Q: What does PBEsol+DMFT give for MnFe$_{2}$Al in I4/mmm?
A: The largest screened d-shell local moment in the paramagnetic phase is 2.319 μB and the maximum equal-time d-shell moment is 2.784 μB.

Task: estimate the PBEsol+DMFT result for ordered Fe$_{3}$Sn$_{0.5}$Si$_{0.5}$ in P4/mmm.
Answer: largest screened d-shell local moment in the paramagnetic phase 2.388 μB and maximum equal-time d-shell moment 2.628 μB

Q: What does PBEsol+DMFT give for BaSrLa2Ni2O8 in Amm2?
A: The largest screened d-shell local moment in the paramagnetic phase is 0.955 μB, the maximum equal-time d-shell moment is 1.468 μB and the mass enhancement factor is 3.364.

Q: What does PBEsol+DMFT give for Mo substituting for Sr (12-fold site) in Ruddlesden–Popper Sr3Ti2O7 in I4/mmm (8.33% Mo)?
A: The largest screened d-shell local moment in the paramagnetic phase is 3.766 μB and the maximum equal-time d-shell moment is 3.848 μB.

Task: estimate the PBEsol+DMFT result for Mn2As2Se5S3 in P1.
Answer: largest screened d-shell local moment in the paramagnetic phase 2.728 μB and maximum equal-time d-shell moment 3.059 μB

Task: estimate the PBEsol+DMFT result for CoInSn in P4/mbm.
Answer: largest screened d-shell local moment in the paramagnetic phase 0.203 μB, maximum equal-time d-shell moment 1.400 μB and mass enhancement factor 1.363

Q: What does PBEsol+DMFT give for TlCoCl3 in P63/mmc?
A: The largest screened d-shell local moment in the paramagnetic phase is 2.868 μB and the maximum equal-time d-shell moment is 2.893 μB.

Task: estimate the PBEsol+DMFT result for a neutral Co-on-Pd antisite defect in PdPtCo$_{2}$Ge$_{2}$ in P4mm (24-atom cell).
Answer: largest screened d-shell local moment in the paramagnetic phase 0.705 μB and maximum equal-time d-shell moment 1.521 μB

Task: estimate the PBEsol+DMFT result for the (10$\bar{1}$1) surface plane of Ti$_{2}$Cr$_{2}$C$_{3}$ in R$\bar{3}$m (7.6 Å film).
Answer: largest screened d-shell local moment in the paramagnetic phase 0.791 μB, maximum equal-time d-shell moment 2.047 μB and mass enhancement factor 1.433

Task: estimate the PBEsol+DMFT result for VMnCo$_{2}$ in Fm$\bar{3}$m.
Answer: largest screened d-shell local moment in the paramagnetic phase 3.402 μB and maximum equal-time d-shell moment 3.589 μB

Task: estimate the PBEsol+DMFT result for an Ag-on-Rh substitution (site 2 of 3) in Sr$_{2}$Rh$_{4}$NiSb$_{3}$ in C222 (1 in 12).
Answer: largest screened d-shell local moment in the paramagnetic phase 0.512 μB and maximum equal-time d-shell moment 1.159 μB

Q: What does PBEsol+DMFT give for MgNb$_{2}$S$_{4}$ in Pnnm?
A: The largest screened d-shell local moment in the paramagnetic phase is 0.047 μB and the maximum equal-time d-shell moment is 1.656 μB.

Q: What does PBEsol+DMFT give for a neutral Si vacancy (next to 5 Pt, 2 Si and 1 Ti) in TiPt3Si3Ge in Pm (32-atom cell)?
A: The largest screened d-shell local moment in the paramagnetic phase is 0.252 μB and the maximum equal-time d-shell moment is 1.588 μB.

Task: estimate the PBEsol+DMFT result for Zr6MnPb2 in P-62m.
Answer: largest screened d-shell local moment in the paramagnetic phase 0.414 μB, maximum equal-time d-shell moment 2.053 μB and mass enhancement factor 1.085

Q: What does PBEsol+DMFT give for substitutional vanadium in Ni in Fm$\bar{3}$m (1 in 27)?
A: The largest screened d-shell local moment in the paramagnetic phase is 0.295 μB and the maximum equal-time d-shell moment is 1.887 μB.

Task: estimate the PBEsol+DMFT result for Ti$_{2}$VSi$_{2}$ in P4/mbm.
Answer: largest screened d-shell local moment in the paramagnetic phase 0.294 μB, maximum equal-time d-shell moment 1.935 μB and mass enhancement factor 1.248